With r²SCAN, we obtain for intermetallic MgGaAl (Pnma) a total magnetic moment per atom of 0.0 μB per atom.
With r²SCAN, we obtain for TlScTeO6 (P321) a total magnetic moment per atom of 0.0 μB per atom.
Calculations on Cu2IBr (I-42d) with r²SCAN+rVV10 yield a total magnetic moment per atom of 0.0 μB per atom.
Calculations on Ca6SnTe7F42 (R3) with r²SCAN yield a total magnetic moment per atom of 0.0 μB per atom.